Simulation summary

compound & symmetry & case & method & remark & result \\
\hline
Ti2HgSn & Pmmm & (110) surface, 9.7 Å film & PBEsol & - & WF 4.30 eV \\
Ca4ZnO5 & I4/m & Ga substituting for Ca, 8.33% Ga & PBE & - & total spin moment per cell 0.925 μ_B; largest on-site spin moment 0.284 μ_B \\
aluminum nitride & - & 2D sheet & PBEsol & - & conduction band minimum below the vacuum level 2.44 eV \\
scandium phosphate & I-4 & Pb at the Sc position (Pb_Sc), on 1 of 4 sublattice sites & PBEsol & doubtful: it includes the strain energy of another functional's geometry & substitution energy E_sub 7.72 eV \\
scheelite calcium tungstate (001) surface & - & 11.5 Å thick layer & PET-OMAD-S (machine-learned potential) & - & E_surf 0.49 J/m^2 \\
Tl2PbSnTe4 & C2/m & (100) surface, 14.8 Å film & PET-OMAD-S (machine-learned potential) & - & E_surf 0.33 J/m^2 \\
CoSO & P3m1 & 2D sheet, N = 2 layers & LDA & - & density of states within about 0.2 eV of the Fermi energy 1.137 states/eV per atom \\
Zr2AlN (10-10) surface & P63/mmc & 8.5 Å thick layer & PBE & - & WF 3.88 eV \\
NiAs-type PtSn (11-20) surface & P63/mmc & 6.2 Å thick layer & PBEsol & - & WF 4.67 eV \\
Mg6ZnCd3O10 & Pm & - & PBE & doubtful & hole effective mass (harmonic mean over directions) 1.256 m0 \\
HfNbC2 & Pmmn & neutral Hf vacancy, 32-atom cell & optB88-vdW & - & density of states within about 0.4 eV of the Fermi energy 0.274 states/eV per atom \\
In2GaAlSb4 & R3m & (11-20) surface, 9.1 Å film & PBE & - & average nearest-neighbor distance ⟨dNN⟩ 2.748 Å; extent of the slab's atomic coordinates along the surface normal 7.772 Å; shortest interatomic contact 2.675 Å \\
ZrTa2Nb3N6 & Amm2 & - & PET-OMat-S (machine-learned potential) & - & arithmetic mean of the Voigt and Reuss shear moduli 162.9 GPa; E_VRH 416.7 GPa; polycrystalline Poisson's ratio ν (Hill average) 0.279 \\
GeCSi6 & R3 & As substituting for Ge, 1 in 4 & PBE & - & substitution energy E_sub 0.42 eV \\
LiAlO2 & P41212 & Sn substituting for Al, 1 in 8 & r2SCAN & - & substitution energy E_sub 6.54 eV \\
InGaSbAs & R3m & (11-20) surface, 4.4 Å film & PBE & - & average nearest-neighbor distance ⟨dNN⟩ 2.560 Å; extent of the slab's atomic coordinates along the surface normal 3.183 Å; shortest interatomic contact 2.439 Å \\